Calculated properties

formula, symmetry, case, method, remark, result
beta-CuCNS, R3m, -, MS2, -, formation energy 0.3 eV per atom
Mo4ZrHfO16, C2, +1% equibiaxial strain in (001), AM05, -, calculated band gap 2.8 eV
YbCsS2, P6_3/mmc, -, MACE-MPA-0 (machine-learned potential), -, volume 31 Å³ per atom
Fe2Ca2NaN3, Cc, -, hybrid DFT (HSE06), -, calculated band gap 1.7 eV
Ca3HfSnO7, I4mm, -, AK13, -, mean electron effective mass 0.66 electron masses
AlFeRu2, Fm-3m, -1.6% equibiaxial strain in (110), PBEsol+DMFT, not the ground state, largest lasting moment of a d shell in the paramagnet 2.470 μB; largest instantaneous moment of a d shell 2.739 μB
RhNi5MnTa, Pmmm, -, DFT (r2SCAN), -, volume 12 Å³ per atom
ordered GeS1.5Se0.5, Cm, -, vdW-DF-C09, -, mean electron effective mass 0.46 electron masses
Sn3In3Au4Sb2, R3m, +1% equibiaxial strain in (0001), optB88-vdW, -, density of states within about 0.4 eV of the Fermi level 0.438 states/eV per atom
KSrSb, P4/nmm, -, PET-OMAD-S+D3(BJ) (machine-learned potential), without LO-TO splitting, highest zone-center phonon frequency 151 cm⁻¹
Pd8Fe2Nb, C2/m, -, hybrid DFT (HSE06), doubtful: it includes the strain energy of another functional's geometry, formation energy -0.4 eV per atom
Al4SnRhSc, P4/mmm, "(100) in-plane biaxial strain of +1%, no out-of-plane cell relaxation", DFT (r2SCAN), -, "density of states within about 0.2 eV of the Fermi level 0.304 states/eV per atom; energy relative to the unstrained cell 2.896 meV/atom; mean in-plane stress, positive in tension 2.492 GPa"